DFT results

Within r2SCAN, orthorhombic CuAl3O5 (Pmn2_1) is found to have a volume of 9.8 Å³/atom.
monoclinic Sr2MnWO6 (P2_1/c) was studied in r2SCAN+U, where its bulk modulus equals 139 GPa.
trigonal Fr2SrCdAt6 (P-3m1) was studied in HSE06, where its calculated band gap equals 2.31 eV.
Within r2SCAN+U, monoclinic Cu3O4 (P2_1/c) is found to have a net magnetic moment of 0.00 μB/atom.
Within r2SCAN, Ti2Mn3Ga (P63/mmc) (remark: the magnetic order is undecided) is found to have a net magnetic moment of 0.00 μB/atom.
tetragonal Bi3O2S2Cl (I4mm) was studied in HSE06, where its calculated band gap equals 1.25 eV.
The (201) facet of tetragonal K2TlBi2F10 (P4/m) was studied in r2SCAN, where its surface energy equals 0.31 J/m2.
FeVO3 (Pna21) was studied in r2SCAN, where its net magnetic moment equals 0.00 μB/atom. Measurements on FeVO3 (phase not stated) find a saturation moment per atom of 0.03 μB (4.2 K, at 11 kG, weak net moment, vibrating coil magnetometer).